Task: estimate the DFT (LDA) result for Si2SnGe in Cc, No. 9 (+2% [001] uniaxial strain, lateral dimensions fixed).
Answer: computed band gap Eg 0.46 eV

Task: estimate the DFT (PBEsol) result for Ir4Ni in Immm, No. 71.
Answer: computed band gap Eg 0.00 eV